DFT results

According to r2SCAN+D3(BJ)-ATM, a neutral Sc vacancy (V_Sc) in Ga1 In2 O6 Sc1 (space group R3) (40-atom supercell, referenced to the pure elements) has an E_form of 14.35 eV.
At the MACE-MPA-0 (machine-learned potential) level, a neutral Nb vacancy (V_Nb) (site 1 of 2) in Co4 Nb4 Pb1 Sn3 (space group P-43m) (24-atom supercell, referenced to the pure elements) shows an E_form of 2.98 eV.
At the PBE+D3(BJ) level, neutral Se on the W site (Se_W) in Nb1 S3 Se1 W1 (space group P3m1) (24-atom supercell, referenced to the pure elements) shows an E_form of 4.97 eV.
At the LDA level, a neutral C interstitial (C_i) in Al2 Ba1 (space group Fd-3m) (Al-rich limit, 24-atom supercell) (remark: doubtful: it includes the strain energy of another functional's geometry) shows an E_form of 1.03 eV.
According to PBE, a neutral N interstitial (N_i) in β-silicon nitride (Si-rich limit, 28-atom supercell) has an E_form of 7.08 eV.
According to r2SCAN+rVV10, a neutral Te vacancy (next to 6 Ge) in hexagonal Ge2Bi2Te5 (space group P-3m1) (36-atom cell, from the pure elements) has an E_form of 2.58 eV.
According to SevenNet-l3i5 (machine-learned potential), a neutral Si vacancy (V_Si) (site 4 of 5) in ordered Si0.5Ge0.5 (space group P1) (Si-rich limit, 30-atom supercell) has an E_form of 1.91 eV.
According to LDA, neutral Mo on the W site (Mo_W) in ordered W0.5Mo0.5Te2 (space group P-6m2) (24-atom supercell, referenced to the pure elements) (remark: doubtful: it includes the strain energy of another functional's geometry) has an E_form of -0.61 eV.
At the PBE+D3(BJ) level, neutral S on the Sn site (S_Sn) in S6 Sn2 Ti1 (space group P-3m1) (36-atom supercell, referenced to the pure elements) (remark: doubtful: the cells may differ in a second way, such as a distortion that only some of them made, so their differences needn't come from the stated change) shows an E_form of 2.55 eV.
According to r2SCAN, neutral Si on the Ge site (Si_Ge) in C3 Ge1 Si3 Sn1 (space group Cm) (32-atom supercell, referenced to the pure elements) has an E_form of -0.18 eV.
According to PBE, neutral Si on the Ni site (Si_Ni) in Co1 Ni1 Si4 (space group R-3m) (24-atom supercell, referenced to the pure elements) has an E_form of 3.01 eV.
At the PET-OMat-S (machine-learned potential) level, a neutral N vacancy (V_N) in C1 N2 Ti3 (space group P-3m1) (24-atom supercell, referenced to the pure elements) shows an E_form of 2.75 eV.
At the vdW-DF level, a neutral Ge vacancy (V_Ge) (site 1 of 3) in ordered Ge0.375Si0.625 (space group P3m1) (Ge-rich limit, 32-atom supercell) (remark: doubtful: it includes the strain energy of another functional's geometry) shows an E_form of 2.54 eV.
According to PBE, neutral Cu on the Al site (Cu_Al) in Al4 Cu1 Pt1 (space group I422) (24-atom supercell, referenced to the pure elements) has an E_form of 0.70 eV.
At the SevenNet-l3i5 (machine-learned potential) level, a neutral O vacancy (next to 3 In and 1 Zn) in InGaZnO4 (space group R3m) (28-atom cell, from the pure elements) shows an E_form of 4.44 eV.
At the PET-OMat-S (machine-learned potential) level, a neutral Nb vacancy (V_Nb) (site 1 of 2) in C2 Nb1 Si1 (space group P3m1) (32-atom supercell, referenced to the pure elements) shows an E_form of 3.08 eV.
At the PBE level, a neutral Mo vacancy in A15 Mo3Al (space group Pm-3n) (32-atom cell, Al-rich) shows an E_form of 3.08 eV.
At the SevenNet-l3i5 (machine-learned potential) level, a neutral In-on-Sc antisite (site 1 of 2) in Sc4In3N7 (space group C2/m) (28-atom cell, from the pure elements) shows an E_form of 4.50 eV.
According to LDA, a neutral H interstitial (H_i) in zinc-blende gallium nitride (N-rich limit, 32-atom supercell) (remark: doubtful: it includes the strain energy of another functional's geometry) has an E_form of 2.46 eV.
At the PBEsol level, neutral Pb on the As site (Pb_As) (8-fold site) in As2 Mg4 P2 Pb1 (space group P4/mmm) (36-atom supercell, referenced to the pure elements) shows an E_form of 2.04 eV.
According to PBEsol, a neutral Sn vacancy (V_Sn) in ordered Si0.5Ge0.25Sn0.25 (space group P-6m2) (32-atom supercell, referenced to the pure elements) has an E_form of 1.49 eV.
According to r2SCAN+rVV10, a neutral Li interstitial in BiFe2AlO6 (space group R3) (40-atom cell, from the pure elements) (remark: doubtful: it includes the strain energy of another functional's geometry) has an E_form of -1.58 eV.
According to r2SCAN, neutral Ge on the Rh site (Ge_Rh) in B20-type rhodium germanide (Rh-rich limit, 32-atom supercell) has an E_form of 4.66 eV.
At the MACE-MPA-0 (machine-learned potential) level, neutral Si on the Mg site (Si_Mg) in Mg1 O6 Si2 Zn1 (space group R3) (40-atom supercell, referenced to the pure elements) shows an E_form of 4.85 eV.
At the PBE+D3(BJ) level, neutral Al on the Se site (Al_Se) in ordered AlSe0.5S0.5 (space group P-6m2) (32-atom supercell, referenced to the pure elements) shows an E_form of 4.14 eV.
According to LDA, neutral Mo on the Ti site (Mo_Ti) in Mo1 Se1 Te3 Ti1 (space group P3m1) (24-atom supercell, referenced to the pure elements) (remark: doubtful: it includes the strain energy of another functional's geometry) has an E_form of 1.82 eV.
According to SevenNet-0 (machine-learned potential), a neutral O interstitial in HfN (space group P63/mmc) (36-atom cell, Hf-rich) has an E_form of -1.28 eV.
According to optB88-vdW, neutral Sb on the Te site (Sb_Te) (next to 1 Bi and 2 Sb) in a sheet of Bi1 S1 Sb1 Te2 (20-atom supercell, referenced to the pure elements) (remark: doubtful: it includes the strain energy of another functional's geometry) has an E_form of 1.25 eV.
At the r2SCAN+rVV10 level, a neutral La vacancy (V_La) in rhombohedral lanthanum oxyfluoride (space group R-3m) (24-atom supercell, referenced to the pure elements) shows an E_form of 14.95 eV.
According to MACE-MPA-0 (machine-learned potential), a neutral P vacancy (V_P) (next to 1 Al and 3 Ga) in ordered Al0.5Ga0.5P (space group P3m1) (32-atom supercell, referenced to the pure elements) has an E_form of 2.96 eV.
At the PBEsol level, a neutral Ga vacancy in GaAlO3 (space group R-3) (40-atom cell, from the pure elements) shows an E_form of 9.20 eV.
According to MACE-MPA-0 (machine-learned potential), a neutral Ge vacancy (site 2 of 4) in SnSi3Ge4 (space group R3m) (32-atom cell, from the pure elements) has an E_form of 2.58 eV.